SnSi$_{2}$O$_{6}$ in C2, no. 5 (uniaxial strain ε = +3% along [100]) was studied in PBEsol+D3, where its lowest optical phonon at the zone centre (negative if imaginary) equals 131.6 cm⁻¹.
2H-MoTe2 in P63/mmc was studied in r2SCAN+rVV10, where its lowest optical phonon at the zone centre (negative if imaginary) equals 23.59 cm⁻¹.
Within PET-OMAD-S (machine-learned potential), Mo2NbCN2 in P3m1 is found to have a lowest optical phonon at the zone centre (negative if imaginary) of 142.3 cm⁻¹.
Within MACE-MPA-0 (machine-learned potential), Sc2TaNbO8 in P2 is found to have a lowest optical phonon at the zone centre (negative if imaginary) of 109.3 cm⁻¹.